Calculated properties

1. NiSnF4 [P-1], temperature: 60: Boltzmann equation in r2SCAN+U average phonon linewidth-to-frequency ratio at 60 K from the Boltzmann transport equation with r2SCAN+U 0.97 %, κC/(κP + κC) at T = 60 K (r2SCAN+U phonon BTE) 0.90 %